Simulation summary

Q: What does r²SCAN give for Ti$_{5}$Se$_{4}$(310) surface [I4/m, no. 87] (top layer Se, then Ti, Se and Ti)?
A: The moment within spheres of topmost atoms (Ti) is 1.04 μB.

Task: estimate the r²SCAN result for the (11-3) surface of La2NiIrO6 [P21/c] (ending in O over 3 O).
Answer: moment within spheres of topmost atoms (Ir) 0.45 μB and moment within spheres of topmost atoms (Ni) 1.55 μB

Q: What does r²SCAN give for Co$_{3}$Sn$_{2}$(001) surface [Pnma, no. 62] (top layer Sn, then 3 Co)?
A: The moment within spheres of topmost atoms (Co) is 1.79 μB.

Q: What does r²SCAN+U give for Mg$_{3}$VO$_{4}$(10-1) surface [P2/c, no. 13] (top layer Mg$_{3}$VO$_{4}$, then Mg$_{3}$VO$_{4}$)?
A: The moment within spheres of topmost atoms (V) is 2.22 μB.